Compound & Space group & System & lab value & Functional & Result \\
\hline
In5PAs2Sb2 & R3m & - & - & PBE & lattice constant a 4.470 Å; c 54.86 Å; D_calc 5.240 g/cm3; mean nearest-neighbour distance 2.703 Å; shortest center-to-vertex distance in the P coordination polyhedron 2.580 Å; longest P bond length in the first coordination shell 2.685 Å \\
SrLaSn2O6 & R32 & - & - & PBE & lattice constant a 5.951 Å; c 14.34 Å; D_calc 6.344 g/cm3; mean nearest-neighbour distance 2.213 Å \\
FeCoNi & I4mm & - & - & PBE & lattice constant a 2.490 Å; c 10.83 Å; D_calc 8.580 g/cm3; mean nearest-neighbour distance 2.487 Å; shortest center-to-vertex distance in the Fe coordination polyhedron 2.490 Å; longest Fe bond length in the first coordination shell 2.545 Å \\
Ge2SeTe & Cm & biaxial ε∥ = -1%, (010) plane & - & r2SCAN & lattice constant a 7.579 Å; lattice constant b 4.083 Å; c 6.920 Å; D_calc 5.743 g/cm3; mean nearest-neighbour distance 2.659 Å; shortest center-to-vertex distance in the Se coordination polyhedron 2.597 Å \\
CdSe & P3221 & - & CdSe (P63mc): density = 5.74 g/cm³ (300 K) & PBE & lattice constant a 4.277 Å; c 9.915 Å; D_calc 6.070 g/cm3; mean nearest-neighbour distance 2.676 Å; minimum distance from Cd to any other atom 2.676 Å \\
Te & Pm-3m & at p = 4.5 GPa & Te (hexagonal-rhombohedral, metallic, P3121) at ambient pressure: density = 6.24 g/cm³ & PBEsol & lattice constant a 3.083 Å; D_calc 7.227 g/cm3; mean nearest-neighbour distance 3.083 Å; shortest center-to-vertex distance in the Te coordination polyhedron 3.083 Å; longest Te bond length in the first coordination shell 3.084 Å; relative change in volume ΔV/V0 -6.312 % \\
PbCl2-type ThO2 & - & - & ThO2 (face-centred cubic, Fm-3m): density = 10 g/cm³ & r2SCAN & lattice constant a 6.156 Å; lattice constant b 3.764 Å; c 7.110 Å; D_calc 10.64 g/cm3; mean nearest-neighbour distance 2.335 Å \\
CdI2 & - & 2D slab & - & PBEsol & lattice constant a 4.221 Å; mean nearest-neighbour distance 2.974 Å; vertical distance between the top and bottom atoms 3.410 Å; shortest center-to-vertex distance in the Cd coordination polyhedron 2.974 Å; longest Cd bond length in the first coordination shell 2.974 Å \\
hexagonal GdCu5 & - & - & a = 5.02, c = 4.12 Å (CaCu5 type) & PBEsol & lattice constant a 4.988 Å; c 4.023 Å; D_calc 9.100 g/cm3; mean nearest-neighbour distance 2.541 Å; shortest center-to-vertex distance in the Cu coordination polyhedron 2.474 Å; longest Cu bond length in the first coordination shell 2.494 Å \\
GaAlN2 & P3m1 & -1.5% biaxial strain in the (0001) plane & - & PBEsol & lattice constant a 3.099 Å; c 5.134 Å; D_calc 4.850 g/cm3; mean nearest-neighbour distance 1.896 Å; shortest center-to-vertex distance in the Ga coordination polyhedron 1.917 Å; longest Ga bond length in the first coordination shell 1.954 Å \\
Eu10Ru6Zn3Al & R3 & - & - & PBE+U & lattice constant a 14.14 Å; c 8.732 Å \\
MgCd2Zn3O6 & Cm & biaxial ε∥ = +1.2%, (100) plane & - & r2SCAN & lattice constant a 12.21 Å; lattice constant b 3.382 Å; c 8.028 Å; D_calc 5.606 g/cm3; mean nearest-neighbour distance 2.014 Å; shortest center-to-vertex distance in the Cd coordination polyhedron 2.180 Å \\
Ru4GeSi3 & R3 & - & - & PBE & lattice constant a 6.724 Å; c 8.348 Å; D_calc 8.551 g/cm3; mean nearest-neighbour distance 2.411 Å; shortest center-to-vertex distance in the Si coordination polyhedron 2.402 Å; longest Si bond length in the first coordination shell 3.003 Å \\
Cd2Zn3S3Se2 & R3m & - & - & r2SCAN & lattice constant a 4.018 Å; c 49.61 Å; D_calc 4.848 g/cm3; mean nearest-neighbour distance 2.390 Å \\
wurtzite CdO & - & biaxial ε∥ = -1%, (0001) plane & unstrained CdO (Fm-3m): density = 8.15 g/cm³ (293 K, crystalline) & PBEsol & lattice constant a 3.601 Å; c 5.780 Å; D_calc 6.569 g/cm3; mean nearest-neighbour distance 2.189 Å; shortest center-to-vertex distance in the Cd coordination polyhedron 2.189 Å; longest Cd bond length in the first coordination shell 2.205 Å \\
Sc2InN3 & P-3m1 & biaxial ε∥ = +2%, (0001) plane & - & LDA & lattice constant a 3.255 Å; c 7.610 Å; D_calc 5.867 g/cm3; mean nearest-neighbour distance 2.249 Å; shortest center-to-vertex distance in the N coordination polyhedron 2.230 Å; longest N bond length in the first coordination shell 2.309 Å \\